crystal	symmetry	system	theory	remark	result
WN (tungsten mononitride)	No. 221	Sc-on-W substitution, rich limits from the elemental reference phases or the onset of spontaneous vacancy formation, neglecting secondary compound phases	RPBE on r²SCAN geometries	not checked against measurements	dissolution energy of Sc from bulk Sc (W-rich) -0.65 eV; dissolution energy of Sc from bulk Sc (N-rich) -1.12 eV
HfC (hafnium(IV) carbide)	No. 225	Fe-on-C substitution, rich limits from the elemental reference phases or the onset of spontaneous vacancy formation, neglecting secondary compound phases	r²SCAN	not checked against measurements	dissolution energy of Fe from bulk Fe (Hf-rich) 4.46 eV; dissolution energy of Fe from bulk Fe (C-rich) 5.91 eV
TiC (titanium(IV) carbide)	No. 225	He bound to the Ti vacancy, He in V_Ti (5 Ti, 14 C nearby), displaced host C, solution energy with vacancy formation, μ_He = He gas, μ_Ti = elemental Ti	r²SCAN	not checked against measurements	E_sol (no ZPE) 8.15 eV; ZPE-corrected solution energy 8.20 eV
ScAl	Pm-3m	Sn on Al's site	PBEsol on r²SCAN geometries	not checked against measurements	heat of solution of tin (references: bulk Sn and bulk Al) 0.01 eV
WSi2	I4/mmm	Sc on Si's site	optB86b-vdW on r²SCAN geometries	not checked against measurements; may not be converged with the cell's size	heat of solution of scandium (references: bulk Sc and bulk Si) 1.02 eV
TiSi (titanium monosilicide)	No. 62	Mn-on-Ti substitution	optB86b-vdW on r²SCAN geometries	not checked against measurements	heat of solution of manganese (references: bulk Mn and bulk Ti) 1.80 eV
Ni3Si (trinickel silicide)	No. 221	I in an interstitial position, energetically most favorable site, gaseous I2 as the I reservoir	PBEsol on rescaled r²SCAN geometries	not checked against measurements; the lowest interstitial has a host atom off its site, which may take a high barrier to reach; the whole cell distorts with the interstitial, so it may depend much on the cell's size; the small cell strains the interstitial, raising its energy	E_sol (no ZPE) 7.31 eV; solution energy including r2SCAN zero-point energy 7.33 eV
extra rhodium atom in H-free silicon oxycarbide glass containing 9% C	-	q = +3 e, Fermi level in mid-gap, arithmetic mean over the global-minimum sites of the cells	r²SCAN	not checked against measurements; the glass is a bond-switching model	solution energy relative to bulk Rh 8.85 eV; solution energy relative to an isolated Rh atom 3.45 eV